Calculated properties

With PBE+U, we obtain for Ir₇Eu₄As₆ in Im-3m a total magnetic moment per atom of 1.62 Bohr magnetons per atom.
With MACE-MPA-0 (machine-learned potential), we obtain for Co₄Rh in I4/mmm (remark: without LO-TO splitting) an ω_max(Γ) of 226 1/cm.